Simulation summary

GaAl6Sb7 (space group R3m, rhombohedral) was studied in TASK, where its calculated Eg,dir^TASK − Eg,fund^TASK equals 0.00 eV. CaCdSiS4 (space group Ama2, orthorhombic) was studied in TASK, where its calculated Eg,dir^TASK − Eg,fund^TASK equals 0.43 eV. Within TASK, ordered Ga0.5Al0.5SiAs (space group P6_3mc, hexagonal) is found to have a calculated Eg,dir^TASK − Eg,fund^TASK of 0.12 eV. Within TASK, Zr2OS3 (space group P2_1/m, monoclinic) is found to have a calculated Eg,dir^TASK − Eg,fund^TASK of 0.07 eV. Within TASK, Cu2Au2TiS4 (space group P42/mcm) is found to have a calculated Eg,dir^TASK − Eg,fund^TASK of 0.09 eV. SnGe2O6 (space group P321, trigonal) was studied in TASK, where its calculated Eg,dir^TASK − Eg,fund^TASK equals 0.00 eV. ZnAuPS4 (space group I-4, tetragonal) was studied in TASK, where its calculated Eg,dir^TASK − Eg,fund^TASK equals 0.38 eV. CaSn2(OH)6 (space group R-3) was studied in TASK, where its calculated Eg,dir^TASK − Eg,fund^TASK equals 0.01 eV.